Calculated properties

Task: estimate the PET-MAD-S 1.6 (machine-learned potential) result for LaRhIn4Si2 [P4/mmm].
Answer: ΔHf -0.44 eV atom⁻¹